formula, system, functional, remark, theoretical band gap of the undoped host [eV]
BAs (F-43m) with 6.25% of the B atoms replaced by Si (2.3×10²¹ cm⁻³), "neutral dopants in a periodic supercell, undoped r2SCAN lattice parameters, without SOC", r2SCAN, not checked against measurements, 1.364
BAs (F-43m) with 6.25% of the B atoms replaced by Cd (2.3×10²¹ cm⁻³), "neutral dopants in a periodic supercell, undoped r2SCAN lattice parameters, without SOC", TASK on r²SCAN geometries, not checked against measurements, 1.574
cubic SrTiO3 (Pm-3m) with Mo on 12.5% of the Ti sites (2.1×10²¹ cm⁻³), "periodic array of neutral dopants, at the undoped r2SCAN lattice, no spin-orbit coupling", HSE06 on r²SCAN geometries, not checked against measurements, 3.307
"tungsten-doped cubic SrTiO3 (space group Pm-3m), 3.7% Ti-site substitution, 6.2×10²⁰ cm⁻³", "neutral dopants in a periodic supercell, undoped r2SCAN lattice parameters, without SOC", r2SCAN, not checked against measurements, 2.279
InGaZnO4 (R3m) with Y on 6.25% of the Zn sites (7.7×10²⁰ cm⁻³), "crystal with Ga and Zn in separate layers, periodic array of neutral dopants, at the undoped r2SCAN lattice, no spin-orbit coupling", LAK on r²SCAN geometries, not checked against measurements, 1.978
MgZnO2 (Pmc21) with 6.25% of the Mg sites occupied by Ce (1.3×10²¹ cm⁻³), "chemically ordered alloy, periodic neutral impurities, r2SCAN lattice of the undoped host, spin-orbit coupling neglected", HSE06 on r²SCAN geometries, not checked against measurements, 3.844
InGaZnO4 (R3m) containing 1.4×10²¹ cm⁻³ of Sb_Ga defects (11.1% of Ga sites), "crystalline, Ga and Zn in distinct layers, ordered neutral dopants, lattice constants fixed at pristine r2SCAN values, dopant site symmetry m, SOC neglected", HSE06 on r²SCAN geometries, not checked against measurements, 2.995
InP (F-43m) with Sn on 6.25% of the P sites (1.2×10²¹ cm⁻³), "periodic array of neutral dopants, at the undoped r2SCAN+rVV10 lattice, no spin-orbit coupling", HSE06 on r²SCAN geometries, not checked against measurements, 1.389